First-principles data

Q: What does r²SCAN give for Rh2MnS4 [#227]?
A: The elastic constant C11 is 152 GPa, the elastic constant C12 is 79.4 GPa and the elastic constant C44 is 45.7 GPa.

Q: What does r²SCAN give for AgAu2Zn5 [I4/mmm] (remark: elastically unstable)?
A: The elastic constant C11 is 152 GPa, the elastic constant C12 is 66.4 GPa, the elastic constant C13 is 113 GPa, the elastic constant C33 is 149 GPa, the elastic constant C44 is 49.4 GPa and the elastic constant C66 is -2.6 GPa.

Task: estimate the r²SCAN result for beta-V2Mg2O7.
Answer: elastic constant C24 1.8 GPa, elastic constant C25 5.3 GPa, elastic constant C26 14.1 GPa, elastic constant C34 -10.2 GPa, elastic constant C35 19.0 GPa and elastic constant C36 -3.0 GPa

Task: estimate the r²SCAN result for Al5Ru6Zr [#71].
Answer: elastic constant C11 351 GPa, elastic constant C12 152 GPa, elastic constant C13 130 GPa, elastic constant C22 347 GPa, elastic constant C23 150 GPa and elastic constant C33 361 GPa

Task: estimate the r²SCAN result for Be4Si2O9H2 [#36].
Answer: elastic constant C11 227 GPa, elastic constant C12 7.3 GPa, elastic constant C13 25.0 GPa, elastic constant C22 143 GPa, elastic constant C23 13.4 GPa and elastic constant C33 240 GPa

Q: What does r²SCAN give for ZnCu6Si [#187]?
A: The elastic constant C11 is 227 GPa, the elastic constant C12 is 145 GPa, the elastic constant C13 is 102 GPa, the elastic constant C33 is 281 GPa and the elastic constant C44 is 48.9 GPa.

Task: estimate the r²SCAN result for AgCa2 [#140].
Answer: elastic constant C11 49.4 GPa, elastic constant C12 22.1 GPa, elastic constant C13 20.8 GPa, elastic constant C33 45.5 GPa, elastic constant C44 10.4 GPa and elastic constant C66 14.7 GPa

Task: estimate the r2SCAN+rVV10 result for InSiS3 [C2/m].
Answer: elastic constant C46 -2.8 GPa